{"compound": "KAuZrTe3", "space_group": "P21/m", "method": "r2SCAN+rVV10", "closest Au–Te contact distance [angstrom]": 2.71, "closest Zr–Te contact distance [angstrom]": 2.84, "closest K–Te contact distance [angstrom]": 3.46}
{"compound": "Np2Na2O7", "space_group": "C2/m", "method": "r2SCAN+U", "closest Np–O contact distance [angstrom]": 1.81, "closest Na–O contact distance [angstrom]": 2.32}